We ran DFT (PBEsol) on tetragonal C1 Sn1 Ti3 (space group P4/mbm) and found that its DOS near E_F (about ±0.2 eV) is 0.941 states/eV per atom, its modulus of rigidity (Hill average) is 52.99 GPa, its VRH-averaged elastic modulus E is 143.4 GPa, its elastic tensor component C11 is 249.5 GPa, its elastic tensor component C12 is 107.1 GPa and its elastic tensor component C13 is 131.6 GPa.
We ran r2SCAN+SOC on a (110) slab of tetragonal Al1 C2 Hf1 (space group P4/mmm) (6.8-Å-thick slab) and found that its work function φ is 4.42 eV.